DFT results

Task: estimate the ωB97M-V//ωB97X-D3(BJ) result for gaseous TiF4(C2H4) (name: (ethylene)tetrafluorotitanium).
Answer: Ti-centred 3d character of the orbital holding the additional electron in the fragmented anion 74 %, F-centred 2p character of the orbital holding the additional electron in the fragmented anion 14 %, excess-electron orbital weight outside the occupied shells of the isolated atoms (dissociated anion) 9 % and spatial extent (rms radius) of the excess-electron orbital in the fragmented anion 1.1 Å